First-principles data

hybrid DFT (HSE06) predicts that an As vacancy carrying 2 added F near the interface of an Al2O3 layer on Ga-terminated GaAs(001) (1.7 Å into the GaAs from interface 1, the upper cation-terminated (001) face of GaAs against Al2O3) (remark: one site in one model; the defect moves or rebonds away from this site; includes a wider rearrangement of the stack; not checked against measurements) has an energy released on binding 2 free F atoms at constant charge 0 of 9.56 eV. HISS gives Zn-on-Al substitutional defect near the amorphous Al2O3/amorphous InGa3Zn2O8 heterointerface (0.2 Å into the amorphous InGa3Zn2O8 from interface 1, at a site bonded to 5 O) (remark: one site in one model; involves a charge at which the stack's own anions bond to each other; the same calculation in HSE06 missed its lab check) an ε(+1/-1) − E_VBM, a-InGa3Zn2O8 of 1.56 eV. HSE06 on r2SCAN geometries gives an O vacancy (charge +1) in amorphous Ga-Zn oxide (Ga:Zn = 1:1) (remark: not checked against measurements; a learned potential made the glass; such forms are almost never the stable ones; some sites may ionize in a larger cell; some sites aren't minima in HSE06) an average overall EPR linewidth (standard deviation) from In, Ga and H hyperfine interactions for 37 sites of 68.1 mT, a lowest root-mean-square width of the overall ESR hyperfine envelope from In, Ga and H nuclei among 37 sites of 2.1 mT, a maximum standard deviation of the full EPR spectrum due to In, Ga and H hyperfine coupling among 37 sites of 173.3 mT and a standard deviation (1σ) across 37 sites of the overall rms ESR linewidth from In, Ga and H hyperfine coupling of 44.0 mT. r2SCAN+rVV10 predicts that the reaction O-GaEt2* + O3 → O-GaEt(CH2CH2-OOOH)* (oxidant's insertion; following O-H* + GaEt3 → O-GaEt2* + C2H6; the grafted Ga is bonded to one O and one OH of the surface) on α-cristobalite SiO2(101) with 4.9 single silanols per nm² (1.63 nm² cell) has a product-state bond length of the newly formed C–O bond of 1.45 Å and a product-state bond length of the newly formed H–O bond of 0.98 Å. ωB97M-V/C-PCM//B3LYP-D4 gives the aqueous oxidation of the Si-Si bond of SiF2-Si on an edge of a ten-atom cage cut from silicon and capped with H, as on a (100) face (a cluster model of silicon) by H2O2 with NH3 (3 further explicit waters, etchant at 1 mol/L, its parts already together, multistep oxidation) (remark: this method missed its lab check; the change with temperature is unreliable) a log10 of the pseudo-first-order Eyring rate constant per bond in s⁻¹ at 80 °C and 1 mol/L preassociated etchant of 5.5. DFT (r2SCAN) predicts that the S(As)–Va(In) complex in CuAu-I ordered In0.5Ga0.5As (In and Ga in alternate (001) planes (the real alloy is mostly random), charge -2) has a Bader charge of one As atom 2.8 Å from the defect center of -0.52 e, an avg. Bader charge (2 As sites, 3.0 Å from defect center) of -0.52 e, an avg. Bader charge (2 Ga sites, 3.1 Å from defect center) of 0.79 e, a Bader charge of one In atom 3.1 Å from the defect center of 0.81 e, an avg. Bader charge (2 As sites, 4.1 Å from defect center) of -0.70 e and an avg. Bader charge (2 Ga sites, 4.2 Å from defect center) of 0.64 e. DFT (r2SCAN) gives the In(Hf)–Mg(Hf) complex in baddeleyite-type hafnium oxide (in its lowest form at each charge) (remark: not checked against measurements) an Ω_rel for q = -1 with E_F at the valence-band maximum of 3.9 Å³, a relaxation volume (charge state -1, electron reservoir at the CBM) of 3.0 Å³, a biaxial strain coefficient of the formation energy ((001) plane, tensile strain positive) in charge state -1, Fermi energy at the valence-band maximum of -61 meV/% and a ∂E_form/∂ε for [100] uniaxial loading with free lateral relaxation, tensile strain positive, charge -1, Fermi energy at the VBM of -92 meV/%. RPBE gives Cl diffusion along the Σ17 (530)[001] symmetric tilt grain boundary in bcc Mo (remark: the same calculation in r2SCAN missed its lab check) a Cl_Mo–V_Mo pair migration barrier along [001] of 1.57 eV, a Cl_Mo–V_Mo pair migration barrier along [3-50] of 1.57 eV, a migration activation energy E_m of interstitial(cy) Cl parallel to [001] of 1.23 eV and a migration activation energy E_m of interstitial(cy) Cl parallel to [3-50] of 2.14 eV. PBEsol ΔSCF on r2SCAN+rVV10 geometries gives a P atom (in Cl2P; bonded to 2 Cl, and to O of the surface) of reacted PCl3 (split into Cl2P (on O and Zr) and Cl (on Zr)) on ZrO2(-111) (monoclinic, clean surface) (coverage 0.75 per nm²) (remark: not checked against measurements; other products may be lower) a ΔBE(P 2p3/2) vs. gas-phase PCl3 (reference P bonded to 3 Cl) of -1.56 eV. PBEsol ΔSCF on HSE06 geometries gives a Ga atom (bonded to 3 N at 1.87 to 1.89 Å; 2.3 Å from the defect's centre; 1.1 Å into the GaN from the interface at the Ga face (0001) of GaN) at an O vacancy (charge +2; 0.7 Å into the amorphous SiO2 from the interface at the Ga face (0001) of GaN) in a stack of SiO2 on the polar faces of GaN (remark: atoms' shifts narrowly missed their lab check; one small model of the interface) a ΔBE(Ga 2p) vs. the interior average of defect-free GaN of 1.68 eV, a Ga 2p core-level shift in the initial-state approximation, relative to the average for atoms inside the GaN in the absence of the defect of 1.71 eV and a screening contribution to the Ga 2p core-level shift, referenced to the average inside the GaN without the defect of -0.03 eV. hybrid DFT (HSE06) predicts that a Bi(Mg) center in ordered Mg0.125Zn0.875Se in F-43m (an ordered alloy) (remark: a further charge may be stable) has a lowest value of q among the stable charge states of 0.00 e. RPBE//rev-vdW-DF2 gives CC(O)CO adsorbed on Ir(100) (remark: the same calculation in rev-vdW-DF2 missed its lab check) a formation energy referenced to gas-phase CH4, H2O and H2 of 5.53 eV. rev-vdW-DF2 gives the reaction Rh(CH2CHCHCH2)(Cp)* → Rh(Cp)* + CH2CHCHCH2* on Rh(111) precovered with 5.7 NH per nm² (1.57 nm² cell) (remark: this method missed its lab check on clean surfaces' barriers; an adsorbate's ring lies on the surface, and has nearly left its metal; an adsorbed state may be short-lived; the barrier may be too high, as the path starts above the reactants' lowest state; the saddle has no imaginary mode on a rigid slab; DFT didn't follow the whole path) an activation energy (E_a) relative to the adsorbed reactant state of 0.93 eV. HSE06-D3(BJ)//r2SCAN+rVV10 with a ωB97M-V cluster correction gives the etch step (*C)3Si• + FNO(g) → (*C)3SiF + NO(g) (the dangling bond taking F from FNO) on H/4H-SiC(0001) at a coverage of one H on every surface Si site (0.98 nm² cell) (remark: r2SCAN+rVV10 missed its lab check on barriers; no saddle was found; on the hexagonally stacked one of this polytype's two terraces; semilocal DFT tends to lower or remove radicals' barriers) an effective activation energy E_a,eff (largest rise from any state to any subsequent state, desorption included) of 0.11 eV. ωB97M-V/SMD//B3LYP-D4 predicts that the second intermediate in the aqueous cleavage of the Si-P bond of Si(OH)3-PH2 (a cluster model of phosphorus-doped silicon) by water (3 further explicit waters, in pure water, associative path; at this point: with the bond broken and a new group on the center) has an IAO charge on the central Si atom of 1.95 e and an IAO atomic charge on the departing P atom of -0.64 e. r2SCAN ΔSCF on r2SCAN+rVV10 geometries gives a surface O atom (bonded to 2 H and La; donating 2 H bonds to O; 0.5 Å above the adsorbate-free surface's top heavy atom) beside reacted acetylacetone (enol) (split into C5H7O2 (on La) and H (on O)) on hydroxyl-covered hexagonal La2O3(0001) bearing 10.0 OH groups per square nanometer (coverage 0.83 per nm²) (remark: its lab check passed, but had no case like this; one of several forms of this termination; the surface is metastable, as it has a lower form; the substrate's O line converged slowly; other products may be lower) an initial-state contribution to the O 1s core-level shift relative to the substrate peak of 2.21 eV. r2SCAN+rVV10 predicts that one He atom in LaAlO3 (amorphous) (at one cell's lowest site, centred 2.49 Å from the nearest atom of the undisturbed glass, closest contact He to O 2.57 Å, at rest) (remark: a learned potential made the glass; a lower site may be missing) has a QTAIM charge of He of -0.03 e, a maximum displacement d_max of any glass atom of 0.09 Å and a glass deformation energy E_def of 0.01 eV. HISS predicts that an O vacancy with 2 neighboring O replaced by 2 N, near the a-SiO2/a-InGaZnO4 interface (6.4 Å into the amorphous InGaZnO4 from interface 1) (remark: one site in one model; one charge is only metastable; the defect moves or rebonds away from this site; a nearby site is lower; a lower state of another sort isn't counted; includes a wider rearrangement of the stack; an unsure charge correction; the same calculation in HSE06 missed its lab check) has an ε(+5/+4) − E_VBM, a-InGaZnO4 of 5.58 eV. RPBE//rev-vdW-DF2 gives the reaction Al(N(CH3)2)2(Me-amd)* → Al(N(CH3)2)(Me-amd)* + N(CH3)2* on Al/Cu-terminated θ-CuAl2(101) (Me-amd: N,N'-dimethylacetamidinate) an activation energy (E_a) relative to the adsorbed reactant state of 0.41 eV and a saddle-point energy with respect to the gaseous reactant of 0.28 eV. DFT (LDA) gives HfO2 (polar orthorhombic Pca2₁) doped with Y on 12.5% of the cation sublattice and charge-balanced by vacancies on 3.12% of O sites ((001) film at 0% biaxial strain, one quasi-random Hf28Y4O62 cell, lowest unconstrained path found for polarization reversal in 32 formula units) (remark: not checked against measurements; its saddle is one of uniform reversal) a transition-state energy for polarization switching, relative to the initial polar state of 32.8 meV per formula unit. DFT (r2SCAN) gives niobium nitride in Fm-3m (in biaxial tension in (110), equal strains in the plane, free along its normal) (remark: in r2SCAN the structure is unstable, or nearly so, even before it's strained) an initial biaxial modulus of 477 GPa. hybrid DFT (HSE06) gives a Sb(Se) center in alpha-germanium selenide (with the pure elements as reservoirs) (remark: not checked against measurements) an E_f(q = +1, E_F = E_VBM) of 1.71 eV. r2SCAN+rVV10 gives the band of the Si-H stretch of SiH bonded to three Si (mixed with the antisymmetric Ge-H stretch of GeH3 bonded to Si; one mode per cell) at the reacting site after the step GeH4(g) → GeH3* + H* (at an adatom and the nearest rest atom (bare Si and bare Si)) on clean adatom-bearing Si(111)-2×2 (1.5 nm² cell) (remark: not checked against measurements; the product may have lower forms) an infrared intensity I_⊥ (per cell, field perpendicular to the surface plane) of 6.0 km/mol. r2SCAN on HSE06 geometries gives Hg on Al's site in wurtzite AlN in P63mc (charge 0, spin 1/2, about C3v symmetry, nucleus: Al with 4 N at 1.89 to 1.90 Å, 2.78 Å from the atom with the most spin) (remark: the isotropic part lacks core polarization) an isotropic component of the aluminum-27 hyperfine interaction of 3.32 MHz and an axial part b of the aluminum-27 hyperfine interaction (A∥ = A_iso + 2b) of 0.31 MHz.